First-principles data

Compound & Case & Functional & Remark & C_Q(⁷¹Ga) [MHz] \\
\hline
amorphous InGaZnO4 of low density (4.75 g/cm³) & Ga atom (bonded to 4 O; 2.35 Å from the defect) at interstitial H (charge -1; as a hydroxyl; nearest metals Ga at 2.4 Å, Ga at 2.5 Å, Zn at 2.5 Å, Zn at 3.2 Å and In at 3.4 Å) & LAK on r²SCAN geometries & such values missed their lab check; a learned potential made the glass; metals trap two of the electrons, and in HSE06 such forms are almost never as stable as charge +1; includes a lasting rearrangement of the glass & 21.8 \\